{"compound": "Ca2CdI6", "space_group": "P-31m", "method": "r²SCAN+D4", "formation energy [eV per atom]": -1.70}
{"compound": "LiRuCl6", "space_group": "P-1", "method": "HSE06", "calculated electronic band gap [eV]": 1.48}
{"compound": "In3GaTe2SeS", "space_group": "Cm", "system": "+4.5% [001]/[010] shear strain", "method": "rVV10", "remark": "without LO-TO splitting", "highest phonon wavenumber at q = 0 (without LO–TO splitting) [cm^-1]": 260}
{"compound": "LaMgAg2In2", "space_group": "P-3m1", "method": "optB86b-vdW", "formation energy [eV per atom]": -0.32}